First-principles data

| compound | system | theory | remark | IR intensity per cell with the field normal to the surface [km/mol] |
|---|---|---|---|---|
| α-cristobalite SiO2(101) with 4.9 single silanols per nm² | band of the rock of CH3 bonded to Si (mixed with the antisymmetric Si-C stretch of CH3 bonded to Si; the 4th highest in wavenumber of 4 such; one mode per cell) at the reacting site after the step O-H* + SiMe3Cl → O-SiMe2Cl* + CH4, 1.6 nm² cell | r2SCAN+rVV10 | not checked against measurements; the product may have lower forms | 0.4 |